Simulation summary

1. Be2Zn3S2Se3 [#160]: PET-OMAD-S (machine-learned potential) enthalpy of formation -0.76 eV/atom
2. chalcopyrite BeSiN2 [#122]: MS0 enthalpy of formation -1.32 eV/atom
3. Sc2AuAl3 [#25]: optB88-vdW (remark: doubtful: it includes the strain energy of another functional's geometry) enthalpy of formation -0.63 eV/atom
4. NaGaVO4 [#82]: HSE06 enthalpy of formation -2.18 eV/atom
5. Rb2LiGaF6 [#225]: MS2 (remark: doubtful: it includes the strain energy of another functional's geometry) enthalpy of formation -2.76 eV/atom
6. MnAu5 [#65]: r2SCAN+rVV10 enthalpy of formation -0.15 eV/atom
7. Cd4SSe2Te [#25]: MACE-MPA-0 (machine-learned potential) enthalpy of formation -0.59 eV/atom
8. Sc2Se2Te [#166]: rVV10 enthalpy of formation -1.46 eV/atom
9. CdSnZn2Te4 [#82]: vdW-DF2 enthalpy of formation -0.37 eV/atom
10. Ga6AlN7 [I-4m2]: TM (remark: doubtful: it includes the strain energy of another functional's geometry) enthalpy of formation -0.67 eV/atom
11. MgLa2HfO6 [#148]: r2SCAN+D3(BJ)-ATM enthalpy of formation -3.66 eV/atom
12. Ca2AlNO2 [#36]: r2SCAN enthalpy of formation -2.49 eV/atom
13. Ag3Cu2 [#12]: HSE06 enthalpy of formation 0.08 eV/atom
14. Rh3Cu6In2Sn [#12]: optPBE-vdW enthalpy of formation -0.14 eV/atom
15. Cs2Ga2Br5Cl [#1]: LDA (remark: doubtful: it includes the strain energy of another functional's geometry) enthalpy of formation -1.52 eV/atom
16. BaSrF4 [P4/mmm]: LDA (remark: doubtful: it includes the strain energy of another functional's geometry) enthalpy of formation -4.17 eV/atom